DFT results

Task: estimate the rev-vdW-DF2 result for CHOH adsorbed on Pt(111).
Answer: shortest bond from adsorbate C to surface Pt 2.07 Å, C-H bond length within the adsorbate 1.10 Å, C-O bond length within the adsorbate 1.34 Å and O-H bond length within the adsorbate 0.99 Å